Simulation summary

Within rev-vdW-DF2, a sheet of molysite (FeCl3) (R-3) (1 layer) (remark: not the ground state) is found to have a VBM depth below vacuum of 7.36 eV.